{"compound": "Sr₂PdCuAs₄(010) slab", "space_group": "Amm2", "system": "11.0 Å thin film", "method": "vdW-DF-cx", "remark": "doubtful", "density of states within about 0.2 eV of the Fermi level [states/eV per atom]": 0.501}